DFT results

When an O atom (bonded to 1 In, 1 Ga and 1 Zn; 3.46 Å from the defect) at an O vacancy holding two H (charge +2; as one H on metal and a hydroxyl; the missing O was bonded to 1 In and 3 Zn; nearest metals Zn at 1.9 Å, In at 1.9 Å, Zn at 2.0 Å, Zn at 3.1 Å and Zn at 3.2 Å) in reduced-density amorphous InGaZnO4 (ρ = 4.75 g cm⁻³) is calculated with r2SCAN (remark: not checked against measurements; a learned potential made the glass; without the cell's charged background, about 0.2 eV higher per unit of positive charge; with the core hole its sign may differ), the initial-state O 1s binding-energy shift (relative to its element's mean in the defect-free film) is 0.34 eV and the initial-state O 1s binding-energy shift (relative to the same atom without the defect) is 0.27 eV.
We ran r2SCAN on an O atom (bonded to 3 In and 1 Zn; 3.46 Å from the defect) at an O vacancy holding two H (charge +2; as one H on metal and a hydroxyl; the missing O was bonded to 1 In, 1 Ga and 1 Zn; nearest metals Zn at 1.7 Å, Ga at 2.0 Å, In at 2.8 Å, Zn at 3.3 Å and Zn at 3.3 Å) in a-In–Ga–Zn–O with cation ratio In:Ga:Zn = 5:1:6 (remark: not checked against measurements; a learned potential made the glass; without the cell's charged background, about 0.2 eV higher per unit of positive charge; with the core hole its sign may differ) and found that its initial-state O 1s binding-energy shift (relative to its element's mean in the defect-free film) is 0.10 eV and its initial-state O 1s binding-energy shift (relative to the same atom without the defect) is 0.03 eV.